Computed values

HSE06 hybrid DFT gives the (100) surface of MgPt2Ni (space group I4/mmm) (5.9 Å film) a density of states N(E) averaged over approximately EF ± 0.2 eV of 0.283 states/eV per atom, a spin polarization near the Fermi level of -21.94 % and a highest spin moment of any atom of 1.463 Bohr magnetons.

HSE06+D3(BJ) gives a two-dimensional (2D) nanosheet of NbSn2S6 (space group R-3, #148) (1 layer) a density of states N(E) averaged over approximately EF ± 0.2 eV of 0.208 states/eV per atom.

DFT (PBEsol) predicts that the (110) surface of ZnGa4Al5 (space group P2/m, #10) (6.1 Å film) (remark: doubtful) has a density of states N(E) averaged over approximately EF ± 0.2 eV of 0.413 states/eV per atom.

HSE06 hybrid DFT gives the (100) surface of Ca3Cu2Al7 (space group C2/m) (9.0 Å film) a density of states N(E) averaged over approximately EF ± 0.2 eV of 0.347 states/eV per atom.

r2SCAN meta-GGA gives a (100)-oriented film of PtZn3 (about 8 Å thick, with Ni for the outermost Pt) (remark: doubtful) a density of states N(E) averaged over approximately EF ± 0.2 eV of 0.314 states/eV per atom.

HISS predicts that a (001)-oriented film of MoCo2 (about 8 Å thick ({0001} on the underlying hexagonal axes), with Al for the outermost Co) has a density of states N(E) averaged over approximately EF ± 0.2 eV of 0.378 states/eV per atom, a spin polarization near the Fermi level of -16.29 % and a highest spin moment of any atom of 1.905 Bohr magnetons.

r²SCAN+SOC gives the (110) surface of La4Sc (space group I4/mmm, #139) (10.2 Å film) a density of states N(E) averaged over approximately EF ± 0.2 eV of 1.697 states/eV per atom.

DFT (PBEsol) gives the (0001) surface of Fe9PtPd2 (space group P-3m1, #164) (6.4 Å film) a density of states N(E) averaged over approximately EF ± 0.2 eV of 1.290 states/eV per atom and a highest spin moment of any atom of 2.856 Bohr magnetons.

GAM predicts that the (11-20) surface of LaZnSi (space group P-6m2, #187) (4.2 Å film) has a density of states N(E) averaged over approximately EF ± 0.2 eV of 1.219 states/eV per atom.

vdW-DF2 predicts that Ru2NiGeSi2 (space group P4/mmm, #123) has a density of states N(E) averaged over approximately EF ± 0.2 eV of 0.368 states/eV per atom.

HSE06 hybrid DFT predicts that the (100) surface of Pd6CuZn2 (space group Fmmm, #69) (4.0 Å film) has a density of states N(E) averaged over approximately EF ± 0.2 eV of 0.259 states/eV per atom.

HSE03 gives La3FeGa3Ge2 (space group P-62m, #189) a density of states N(E) averaged over approximately EF ± 0.2 eV of 0.343 states/eV per atom.

HSE06 hybrid DFT predicts that the (100) surface of CaPt2AlGe (space group P4/nmm, #129) (8.2 Å film) has a density of states N(E) averaged over approximately EF ± 0.2 eV of 0.365 states/eV per atom.

DFT-LDA predicts that CoPt3Ni3 (space group Imm2, #44) has a density of states N(E) averaged over approximately EF ± 0.2 eV of 1.321 states/eV per atom, a spin polarization near the Fermi level of -52.75 % and a highest spin moment of any atom of 1.817 Bohr magnetons.

N12 gives TaPt (space group Cmcm) a density of states N(E) averaged over approximately EF ± 0.2 eV of 0.906 states/eV per atom and an average band velocity magnitude at EF of 3.108 10⁵ m/s.

DFT-LDA gives a two-dimensional (2D) nanosheet of technetium(III) chloride (TcCl3) (space group C2/m, #12) (3 layers) a density of states N(E) averaged over approximately EF ± 0.2 eV of 1.042 states/eV per atom.